According to r2SCAN, HfTaTi3 (space group P-1) has a magnetic moment of 0.00 μB per atom.